Q: What does PBEsol on r2SCAN geometries give for Os migration by the vacancy mechanism in Mo3Al (space group Pm-3n) (on Mo's site, paired with a vacancy of Mo) (remark: not checked against measurements; an upper bound; activation energies built on it missed their lab check)?
A: The migration barrier E<sub>m</sub> (∥ [100]) is 3.47 eV, the upper bound on the migration barrier for three-dimensional diffusion is 3.55 eV and the maximum saddle-point energy of the dopant-moving jumps, with the lowest dopant–vacancy pair as zero is 2.43 eV.

Q: What does r²SCAN give for diffusion of the interstitial O along the coincidence interface of Si-terminated CoSi2(111) with Ru(0001) (7:13 coincidence cell, rotation angle 5.2°, Ru strained by 2% and 2%) (remark: this method missed its lab check; an idealized interface)?
A: The ΔE<sub>m</sub> ([-101]) is 1.65 eV, the ΔE<sub>m</sub> ([1-21]) is 1.65 eV, the lowest activation energy for migration along the boundary minus that in the bulk is 0.50 eV and the migration barrier in the easiest direction minus the bulk's, plus the segregation energy is -0.22 eV.

Task: estimate the optB86b-vdW on r2SCAN geometries result for zinc diffusion by exchange with a vacancy in tungsten carbide (WC) (space group P-6m2) (substituting for W, as a complex with a vacant W site) (remark: not checked against measurements; activation energies built on it missed their lab check).
Answer: in-plane migration barrier, (001) plane 3.22 eV, upper bound on the migration barrier for three-dimensional diffusion 4.16 eV and maximum saddle-point energy of the dopant-moving jumps, with the lowest dopant–vacancy pair as zero 1.17 eV

Q: What does optB86b-vdW on r2SCAN geometries give for Mg migration by the interstitial mechanism in ZrN (space group Fm-3m) (remark: not checked against measurements)?
A: The migration energy for three-dimensional diffusion is 1.82 eV and the transition-state solution energy of Mg, highest saddle, vs. elemental bulk Mg is 10.23 eV.

Task: estimate the r²SCAN result for scandium diffusion by exchange with a vacancy in dititanium nitride (Ti<sub>2</sub>N) (space group P4<sub>2</sub>/mnm) (substituting for Ti, as a complex with a vacant Ti site) (remark: not checked against measurements; activation energies built on it missed their lab check).
Answer: migration energy for three-dimensional diffusion 2.41 eV and maximum saddle-point energy of the dopant-moving jumps, with the lowest dopant–vacancy pair as zero 1.70 eV

Q: What does PBEsol on r2SCAN geometries give for lanthanum diffusion by exchange with a vacancy in iridium monosilicide (IrSi) (space group Pnma) (Si-substitutional, in a pair with V_Si, axes chosen so that c > a > b) (remark: not checked against measurements; an upper bound; activation energies built on it missed their lab check)?
A: The migration barrier E<sub>m</sub> (∥ [010]) is 2.31 eV, the upper bound on E<sub>m</sub> for in-plane migration in (001) is 3.20 eV and the upper bound on the migration barrier for three-dimensional diffusion is 3.44 eV.

Q: What does r²SCAN give for migration of the aluminum interstitial in niobium diboride (NbB<sub>2</sub>) (space group P6/mmm) (remark: not checked against measurements; the ideal crystal is unstable in this method)?
A: The in-plane migration barrier, (001) plane is 3.61 eV, the upper bound on the migration barrier for three-dimensional diffusion is 3.73 eV, the transition-state solution energy of Al, highest saddle, vs. elemental bulk Al is 11.59 eV, the energy of the true interstitial relative to the lowest-energy configuration, in which it occupies a host site is 3.38 eV and the migration barrier for purely interstitial diffusion, without occupying a host lattice site is 0.27 eV.

Q: What does optB86b-vdW on r2SCAN geometries give for Na migration by the vacancy mechanism in IrAl (space group Pm-3m) (on Ir's site, paired with a vacancy of Ir) (remark: not checked against measurements; an upper bound; activation energies built on it missed their lab check)?
A: The migration energy for three-dimensional diffusion is 4.62 eV and the maximum saddle-point energy of the dopant-moving jumps, with the lowest dopant–vacancy pair as zero is 1.81 eV.

Task: estimate the GGA-PBEsol result for diffusion of the pair of substitutional Al and a vacancy on Ta sites along the (10-13) twin boundary in WC-type TaN (remark: not checked against measurements).
Answer: ΔE<sub>m</sub> ([1-210]) 2.51 eV and ΔE<sub>m</sub> ([30-3-2]) 5.34 eV

Task: estimate the RPBE on r2SCAN geometries result for migration of the rhenium interstitial in niobium nitride (NbN) (space group P-6m2) (remark: not checked against measurements).
Answer: in-plane migration barrier, (001) plane 1.44 eV, migration energy for three-dimensional diffusion 2.03 eV and transition-state solution energy of Re, highest saddle, vs. elemental bulk Re 13.11 eV

Q: What does GGA-PBEsol give for diffusion of the interstitial N along the Σ9 (221)[1-10] symmetric tilt grain boundary in CsCl-type RuAl (remark: not checked against measurements)?
A: The ΔE<sub>m</sub> ([1-10]) is 1.44 eV, the ΔE<sub>m</sub> ([11-4]) is 1.99 eV, the lowest activation energy for migration along the boundary minus that in the bulk is -0.36 eV and the migration barrier in the easiest direction minus the bulk's, plus the segregation energy is -1.04 eV.

Task: estimate the optB86b-vdW on r2SCAN geometries result for migration of the cadmium interstitial in molybdenum disilicide (MoSi<sub>2</sub>) (space group I4/mmm) (remark: not checked against measurements; a lower, disordered structure isn't counted).
Answer: in-plane migration barrier, (001) plane 1.06 eV and upper bound on the migration barrier for three-dimensional diffusion 3.21 eV

Q: What does RPBE on r2SCAN geometries give for Pd migration by the vacancy mechanism in NbAl3 (space group I4/mmm) (on Al's site, paired with a vacancy of Al) (remark: not checked against measurements; activation energies built on it missed their lab check)?
A: The in-plane migration barrier, (001) plane is 1.81 eV, the upper bound on the migration barrier for three-dimensional diffusion is 1.89 eV and the maximum saddle-point energy of the dopant-moving jumps, with the lowest dopant–vacancy pair as zero is 1.81 eV.

Q: What does RPBE on r2SCAN geometries give for bismuth diffusion by exchange with a vacancy in Ni<sub>2</sub>Al<sub>3</sub> intermetallic (space group P-3m1) (Bi substituting for Ni together with an Ni vacancy as the initial state, whose lowest-energy solute-vacancy complex places Bi on an Al site) (remark: not checked against measurements; an upper bound; activation energies built on it missed their lab check)?
A: The in-plane migration barrier, (001) plane is 2.92 eV, the upper bound on the migration barrier for three-dimensional diffusion is 3.38 eV and the maximum saddle-point energy of the dopant-moving jumps, with the lowest dopant–vacancy pair as zero is 2.71 eV.

Task: estimate the PBEsol on r2SCAN geometries result for migration of the iron interstitial in dinickel silicide (Ni<sub>2</sub>Si) (space group Pnma) (lattice parameters b < a < c) (remark: not checked against measurements).
Answer: migration barrier E<sub>m</sub> (∥ [010]) 0.89 eV, in-plane migration barrier, (001) plane 0.90 eV, migration energy for three-dimensional diffusion 0.98 eV, transition-state solution energy of Fe, highest saddle, vs. elemental bulk Fe 4.27 eV, energy of the true interstitial relative to the lowest-energy configuration, in which it occupies a host site 0.36 eV and migration barrier for purely interstitial diffusion, without occupying a host lattice site 1.34 eV

Q: What does GGA-PBEsol give for Sc migration by the vacancy mechanism in zinc-blende GaAs (space group F-43m) (path: the lowest for long-range travel, on Ga's site, paired with a vacancy of Ga, charge -3)?
A: The barrier height for migration is 1.74 eV.